Compound  Space group  Case  Functional  Remark  Result
WTiO5  Pmc2_1  -  PBE+U  -  theoretical energy gap 2.17 eV
Pb2Pd3As  R-3m  -  PET-MAD-S 1.6 (machine-learned potential)  -  lowest ω_opt(Γ) (< 0 if imaginary) 27.39 cm^-1
ordered Sn0.5Ge0.5O2  Cmmm  under uniaxial strain of +1.5% in the [001] direction  rigid-ion Morse (force field)  -  lowest ω_opt(Γ) (< 0 if imaginary) 145.5 cm^-1
HfGeO4  R-3m  -  SCAN  -  theoretical direct gap Eg,dir 4.997 eV
InIrAs  F-43m  -  PBE  -  average volume per atom 20.2 A^3/atom
SnTiS3Se  -  nanosheet, both in-plane lattice constants changed by +3%  PBEsol+SOC  -  average DOS within approximately ±0.2 eV of the Fermi level 0.194 states/eV per atom
ThMn12-type TiBe12  -  -  PET-OMat-S (machine-learned potential)  -  average volume per atom 8.6 A^3/atom
In3Ga2AlN6  P3m1  +3% shear strain between [11-20] and [1-100]  PBEsol  -  theoretical energy gap 0.36 eV
AgCo2Sn  Pmm2  -  PBE  -  magnetization M 0.56 μ_B/atom
LiPO3  R3m  -  PBE+D3(BJ)  -  reciprocal of the direction-averaged inverse hole effective mass 2.384 m₀; elastic stiffness constant C11 54.59 GPa; elastic stiffness constant C12 27.96 GPa; elastic stiffness constant C13 -10.47 GPa; elastic stiffness constant C33 16.98 GPa
ordered Ge1.5Si1.5N4  Cc  -  PET-OMAD-S (machine-learned potential)  -  formation energy per atom -0.71 eV/atom
GaAlO3  Cc  -  PBE  -  mean bond length between the Ga site and its 5 nearest neighbours 1.951 Å
WHfN2  P-3m1  -  AM05  doubtful  average band velocity magnitude at EF 3.944 10⁵ m/s
Cu2H2OS  Pm  -  PBEsol+U  -  reciprocal of the direction-averaged inverse hole effective mass 0.556 m₀
Ge3TiO8  C2/m  -  HSE06  -  theoretical direct gap Eg,dir 3.804 eV
ordered CuS0.5Se0.5  P-6m2  pressure: 12 GPa  WC  -  average DOS within approximately ±0.4 eV of the Fermi level 0.298 states/eV per atom
ReWSe2Te2  P-6m2  -  r2SCAN+D3(BJ)  -  average volume per atom 22.5 A^3/atom
WZrSe4  -  nanosheet  PBEsol  -  work function Φ 4.92 eV
Mg3SSe2  P3m1  -  revPBE  -  theoretical energy gap 2.63 eV
Ti2ZrSi3O12  P1  -  HSE03  -  theoretical direct gap Eg,dir 5.635 eV
MoTe2  -  nanosheet, both in-plane lattice constants changed by -1.2%  HSE06  doubtful: it includes the strain energy of another functional's geometry  total energy per atom referenced to zero strain -2.571 meV per atom
ordered Ta0.5Nb0.5As0.5P0.5  Imm2  under biaxial strain of -3% in the (001) plane  MACE-MPA-0 (machine-learned potential)  -  average volume per atom 16.0 A^3/atom
TiNbN2  P4/mmm  -  PBEsol  -  bulk modulus B0 318 GPa
ordered Mg0.25Cd0.75S0.5Se0.5  P3m1  same cell size and shape as MgZn3S2Se2  PBE+D3(BJ)  -  theoretical energy gap 1.26 eV